{"formula": "hexagonal AcSBr(0001)", "sg": "P6₃mc", "xc": "r2SCAN+rVV10", "surface energy [J/m²]": 0.13}
{"formula": "tetragonal TiN₂(110)", "sg": "I4/mcm", "case": "another cut", "xc": "PBE", "surface energy [J/m²]": 1.73}
{"formula": "ZrSnSe3", "sg": "Pnma", "case": "(001) surface", "xc": "r2SCAN+rVV10", "surface energy [J/m²]": 0.20}
{"formula": "hexagonal SnIrHf(10-10)", "sg": "P-62m", "xc": "r2SCAN", "surface energy [J/m²]": 1.70}
{"formula": "Li2BaO2", "sg": "Pnma", "case": "(210) surface", "xc": "r2SCAN", "surface energy [J/m²]": 0.68}
{"formula": "tetragonal Nb₄N₅(100)", "sg": "I4/m", "xc": "r2SCAN", "surface energy [J/m²]": 1.72}
{"formula": "Pt3Si", "sg": "Pm-3m", "case": "(111) surface", "xc": "PBE", "surface energy [J/m²]": 1.11}
{"formula": "Lu5Ir2", "sg": "C2/c", "case": "(100) surface", "xc": "r2SCAN", "surface energy [J/m²]": 1.25}
{"formula": "WC-type ZrTe(11-20)", "xc": "PBE", "surface energy [J/m²]": 1.05}
{"formula": "tetragonal PtPd₄Hf₃Na(001)", "sg": "P4/nmm", "xc": "r2SCAN+rVV10", "surface energy [J/m²]": 0.23}
{"formula": "NiAs-type TiS(10-11)", "xc": "PBE", "surface energy [J/m²]": 1.25}
{"formula": "tetragonal Pt₂TiH(001)", "sg": "I-4m2", "case": "another cut", "xc": "r2SCAN", "surface energy [J/m²]": 0.83}
{"formula": "Bi2Pd2Pt7Te6", "sg": "Cm", "case": "(001) surface", "xc": "r2SCAN+rVV10", "surface energy [J/m²]": 0.55}
{"formula": "rhombohedral BaCN₂(01-12)", "sg": "R-3m", "xc": "r2SCAN+rVV10", "surface energy [J/m²]": 0.40}
{"formula": "Ni2ZrAl", "sg": "Fm-3m", "case": "(100) surface, no spin", "xc": "PBE", "surface energy [J/m²]": 2.08}
{"formula": "trigonal PtBaRaCs(0001)", "sg": "P3m1", "xc": "r2SCAN+rVV10", "surface energy [J/m²]": 0.20}